4H-silicon carbide (space group P6_3mc), (Mg_Si–V_Si) defect complex, both on k sites of Si, spin moment 1 μB in charge state +1 and 0 μB in charge state 0
functional: HISS
remark: the spin is unsure; may be a broken-symmetry spin state; the same atoms are lower as another defect
ΔQ (+1/0): 1.04 amu^½ Å
maximum atomic displacement between charge states +1 and 0: 0.14 Å

α-alumina (space group R-3c), Si_Al center, total magnetic moment 1 μB for q = 0 and 0 μB for q = -1, metastable configuration at q = -1
functional: DFT (r2SCAN)
remark: one charge is never the lowest (negative U); such values missed their lab check
E_rel (q = 0, from the q = -1 geometry): 1.80 eV
Huang–Rhys factor in charge state 0, starting from the geometry of charge state -1: 25
effective harmonic phonon energy of the q = 0 potential energy curve in the 0/-1 configuration coordinate diagram: 67 meV
E_rel (q = -1, from the q = 0 geometry): 1.49 eV
Huang–Rhys factor in charge state -1, starting from the geometry of charge state 0: 21
effective harmonic phonon energy of the q = -1 potential energy curve in the 0/-1 configuration coordinate diagram: 64 meV